Simulation summary

compound & space group & functional & result \\
\hline
Ga1 Ge3 Ni4 Sc2 & P$\bar{4}$m2 & DFT (r2SCAN) & V$_{zz}$(Sc) 1.95 ×10²¹ V/m²; Sc-site field-gradient asymmetry parameter 0.39; absolute value of eQV_zz/h at the scandium nucleus 10.4 MHz; Sc NQR frequency ν$_{NQR}$ (highest line) 2.19 MHz; V$_{zz}$(Ga) -4.62 ×10²¹ V/m²; Ga-site field-gradient asymmetry parameter 0.00 \\
As1 Ir2 Si1 Sr1 & I4mm & DFT (r2SCAN) & V$_{zz}$(Sr) -3.30 ×10²¹ V/m²; Sr-site field-gradient asymmetry parameter 0.00; absolute value of eQV_zz/h at the strontium nucleus 24.3 MHz; Sr NQR frequency ν$_{NQR}$ (highest line) 4.06 MHz; V$_{zz}$(Si) 3.61 ×10²¹ V/m²; Si-site field-gradient asymmetry parameter 0.00 \\
Ga4 Mg1 Pd2 Sr1 & R$\bar{3}$m & DFT (r2SCAN) & V$_{zz}$(Sr) 0.92 ×10²¹ V/m²; Sr-site field-gradient asymmetry parameter 0.00; absolute value of eQV_zz/h at the strontium nucleus 6.77 MHz; Sr NQR frequency ν$_{NQR}$ (highest line) 1.13 MHz; V$_{zz}$(Mg) -0.39 ×10²¹ V/m²; Mg-site field-gradient asymmetry parameter 0.00 \\
YMoN3 & C2/c & DFT (r2SCAN) & V$_{zz}$(Mo) 6.87 ×10²¹ V/m²; Mo-site field-gradient asymmetry parameter 0.63; absolute value of eQV_zz/h at the molybdenum nucleus 3.65 MHz; Mo NQR frequency ν$_{NQR}$ (highest line) 1.03 MHz \\
Al2 Ca5 N4 & Cmce & DFT (r2SCAN) & V$_{zz}$(Al) 4.63 ×10²¹ V/m²; Al-site field-gradient asymmetry parameter 0.65; absolute value of eQV_zz/h at the aluminum nucleus 16.4 MHz; Al NQR frequency ν$_{NQR}$ (highest line) 4.60 MHz \\
Au1 N1 V2 & R$\bar{3}$m & DFT (r2SCAN) & V$_{zz}$(V) 0.11 ×10²¹ V/m²; V-site field-gradient asymmetry parameter 0.00; absolute value of eQV_zz/h at the vanadium nucleus 0.141 MHz; V NQR frequency ν$_{NQR}$ (highest line) 0.030 MHz; V$_{zz}$(N) -0.34 ×10²¹ V/m²; N-site field-gradient asymmetry parameter 0.00 \\
Fe7 Pt1 & Im$\bar{3}$m & DFT (r2SCAN) & V$_{zz}$(Pt) 0.00 ×10²¹ V/m² \\
Ca16 Mg12 Pd1 & Cm & DFT (r2SCAN) & V$_{zz}$(Pd) 7.29 ×10²¹ V/m²; Pd-site field-gradient asymmetry parameter 0.86; absolute value of eQV_zz/h at the palladium nucleus 116 MHz; Pd NQR frequency ν$_{NQR}$ (highest line) 31.5 MHz \\
Al1 Nb1 Pd6 & P4/mmm & DFT (r2SCAN) & V$_{zz}$(Nb) 1.47 ×10²¹ V/m²; Nb-site field-gradient asymmetry parameter 0.00; absolute value of eQV_zz/h at the niobium nucleus 11.4 MHz; Nb NQR frequency ν$_{NQR}$ (highest line) 1.90 MHz; V$_{zz}$(Al) -0.01 ×10²¹ V/m² \\
Co6 Sn6 Y1 & Immm & DFT (r2SCAN) & V$_{zz}$(Y) -2.63 ×10²¹ V/m²; Y-site field-gradient asymmetry parameter 0.44 \\
Al2 Ge1 O6 Sr1 & C2/c & DFT (r2SCAN) & V$_{zz}$(Sr) -9.03 ×10²¹ V/m²; Sr-site field-gradient asymmetry parameter 0.34; absolute value of eQV_zz/h at the strontium nucleus 66.6 MHz; Sr NQR frequency ν$_{NQR}$ (highest line) 11.0 MHz; V$_{zz}$(Al) 1.43 ×10²¹ V/m²; Al-site field-gradient asymmetry parameter 0.68 \\
Pd3 Sc2 Zr1 & Cmmm & DFT (r2SCAN) & V$_{zz}$(Sc) 0.43 ×10²¹ V/m²; Sc-site field-gradient asymmetry parameter 0.21; absolute value of eQV_zz/h at the scandium nucleus 2.29 MHz; Sc NQR frequency ν$_{NQR}$ (highest line) 0.489 MHz; V$_{zz}$(Zr) -0.98 ×10²¹ V/m²; Zr-site field-gradient asymmetry parameter 0.67 \\
Fe19 Ga1 N5 & P4/m & DFT (r2SCAN) & V$_{zz}$(Ga) 0.05 ×10²¹ V/m²; Ga-site field-gradient asymmetry parameter 0.00; absolute value of eQV_zz/h at the gallium nucleus 0.211 MHz; Ga NQR frequency ν$_{NQR}$ (highest line) 0.106 MHz \\
KNi3(PO4)(P2O7) & P21/c & r2SCAN+U & V$_{zz}$(K) 1.39 ×10²¹ V/m²; K-site field-gradient asymmetry parameter 0.61; absolute value of eQV_zz/h at the potassium nucleus 2.02 MHz; K NQR frequency ν$_{NQR}$ (highest line) 1.07 MHz \\
Ag1 Cu1 O8 S2 & R$\bar{3}$ & r2SCAN+U & V$_{zz}$(S) -2.04 ×10²¹ V/m²; S-site field-gradient asymmetry parameter 0.00; absolute value of eQV_zz/h at the sulfur nucleus 3.43 MHz; S NQR frequency ν$_{NQR}$ (highest line) 1.71 MHz \\
F8 Ni2 Pt1 & C2/m & r2SCAN+U & V$_{zz}$(Ni) 2.87 ×10²¹ V/m²; Ni-site field-gradient asymmetry parameter 0.99; absolute value of eQV_zz/h at the nickel nucleus 11.2 MHz; Ni NQR frequency ν$_{NQR}$ (highest line) 6.47 MHz \\
As2 Fe1 K3 O6 & P$\bar{3}$m1 & r2SCAN+U & V$_{zz}$(O) 11.7 ×10²¹ V/m²; O-site field-gradient asymmetry parameter 0.03; absolute value of eQV_zz/h at the oxygen nucleus 7.26 MHz; O NQR frequency ν$_{NQR}$ (highest line) 2.18 MHz \\
Au1 Gd4 Li1 O8 & Cmmm & DFT (r2SCAN) & V$_{zz}$(Li) 0.34 ×10²¹ V/m²; Li-site field-gradient asymmetry parameter 0.00; absolute value of eQV_zz/h at the lithium nucleus 0.331 MHz; Li NQR frequency ν$_{NQR}$ (highest line) 0.166 MHz \\
Ca2 Ga1 Sn4 & I4/mmm & DFT (r2SCAN) & V$_{zz}$(Ca) 1.53 ×10²¹ V/m²; Ca-site field-gradient asymmetry parameter 0.60; absolute value of eQV_zz/h at the calcium nucleus 1.51 MHz; Ca NQR frequency ν$_{NQR}$ (highest line) 0.312 MHz; V$_{zz}$(Ga) 4.90 ×10²¹ V/m²; Ga-site field-gradient asymmetry parameter 0.00 \\
Br6 Ce1 Cs2 In1 & Pmmn & r2SCAN+U & V$_{zz}$(Cs) -2.34 ×10²¹ V/m²; Cs-site field-gradient asymmetry parameter 0.77; absolute value of eQV_zz/h at the cesium nucleus 0.194 MHz; Cs NQR frequency ν$_{NQR}$ (highest line) 0.039 MHz; V$_{zz}$(In) 1.55 ×10²¹ V/m²; In-site field-gradient asymmetry parameter 0.81 \\
UMn2Ge2 & I4/mmm & DFT (r2SCAN) & V$_{zz}$(Mn) -1.07 ×10²¹ V/m²; Mn-site field-gradient asymmetry parameter 0.11; absolute value of eQV_zz/h at the manganese nucleus 8.57 MHz; Mn NQR frequency ν$_{NQR}$ (highest line) 2.56 MHz; V$_{zz}$(Ge) 9.78 ×10²¹ V/m²; Ge-site field-gradient asymmetry parameter 0.06 \\
Bi3 Te1 & Pmmn & r2SCAN+rVV10 & V$_{zz}$(Te) 0.75 ×10²¹ V/m²; Te-site field-gradient asymmetry parameter 0.04 \\
Au1 Cs1 F3 & C2/m & DFT (r2SCAN) & V$_{zz}$(Cs) 3.12 ×10²¹ V/m²; Cs-site field-gradient asymmetry parameter 0.30; absolute value of eQV_zz/h at the cesium nucleus 0.259 MHz; Cs NQR frequency ν$_{NQR}$ (highest line) 0.055 MHz \\
Bi1 C2 S1 Sc4 & P$\bar{6}$m2 & DFT (r2SCAN) & V$_{zz}$(C) 0.43 ×10²¹ V/m²; C-site field-gradient asymmetry parameter 0.00; V$_{zz}$(Bi) -79.9 ×10²¹ V/m²; Bi-site field-gradient asymmetry parameter 0.00; absolute value of eQV_zz/h at the bismuth nucleus 816 MHz; Bi NQR frequency ν$_{NQR}$ (highest line) 136 MHz \\
Ag1 Mg1 Se4 Sn2 & P2/m & DFT (r2SCAN) & V$_{zz}$(Ag) 0.83 ×10²¹ V/m²; Ag-site field-gradient asymmetry parameter 0.61; V$_{zz}$(Mg) 0.18 ×10²¹ V/m²; Mg-site field-gradient asymmetry parameter 0.34; absolute value of eQV_zz/h at the magnesium nucleus 0.853 MHz; Mg NQR frequency ν$_{NQR}$ (highest line) 0.250 MHz \\
dicalcium aluminosilicate & P2$_{1}$ & DFT (r2SCAN) & V$_{zz}$(Si) -2.80 ×10²¹ V/m²; Si-site field-gradient asymmetry parameter 0.16 \\
HfPd9Sn2 & P4/mmm & DFT (r2SCAN) & V$_{zz}$(Hf) 1.47 ×10²¹ V/m²; Hf-site field-gradient asymmetry parameter 0.00; absolute value of eQV_zz/h at the hafnium nucleus 119 MHz; Hf NQR frequency ν$_{NQR}$ (highest line) 25.6 MHz; V$_{zz}$(Sn) 0.51 ×10²¹ V/m²; Sn-site field-gradient asymmetry parameter 0.00 \\
Ir2 Mg1 Sn1 & P4/mmm & DFT (r2SCAN) & V$_{zz}$(Mg) -1.09 ×10²¹ V/m²; Mg-site field-gradient asymmetry parameter 0.00; absolute value of eQV_zz/h at the magnesium nucleus 5.22 MHz; Mg NQR frequency ν$_{NQR}$ (highest line) 1.57 MHz; V$_{zz}$(Sn) 2.29 ×10²¹ V/m²; Sn-site field-gradient asymmetry parameter 0.00 \\
ScZrN & P-6m2 & DFT (r2SCAN) & V$_{zz}$(Sc) -0.75 ×10²¹ V/m²; Sc-site field-gradient asymmetry parameter 0.00; absolute value of eQV_zz/h at the scandium nucleus 4.01 MHz; Sc NQR frequency ν$_{NQR}$ (highest line) 0.859 MHz; V$_{zz}$(N) -0.14 ×10²¹ V/m²; N-site field-gradient asymmetry parameter 0.00 \\
Ce3Pm4YN8 & R-3m & DFT (r2SCAN) & V$_{zz}$(Y) 1.14 ×10²¹ V/m²; Y-site field-gradient asymmetry parameter 0.00 \\
Cu1 F9 Pd2 Rb3 & C2/m & r2SCAN+U & V$_{zz}$(Cu) -24.2 ×10²¹ V/m²; Cu-site field-gradient asymmetry parameter 0.01; absolute value of eQV_zz/h at the copper nucleus 129 MHz; Cu NQR frequency ν$_{NQR}$ (highest line) 64.4 MHz \\
Br4 Cs2 I2 Te1 & I4/mmm & r2SCAN+rVV10 & V$_{zz}$(Cs) 0.99 ×10²¹ V/m²; Cs-site field-gradient asymmetry parameter 0.00; absolute value of eQV_zz/h at the cesium nucleus 0.082 MHz; Cs NQR frequency ν$_{NQR}$ (highest line) 0.018 MHz; V$_{zz}$(Te) -13.1 ×10²¹ V/m²; Te-site field-gradient asymmetry parameter 0.00 \\